crystal; system; method; remark; C share of the CB edge [%]; conduction band edge spin splitting (minority minus majority) [eV]
AlP (F-43m) with C on 3.12% of the Al sites (7.6×10²⁰ cm⁻³); periodic array of neutral dopants, at the undoped r2SCAN lattice, no spin-orbit coupling; HSE06 on r2SCAN geometries; not checked against measurements; 2.4; 0.044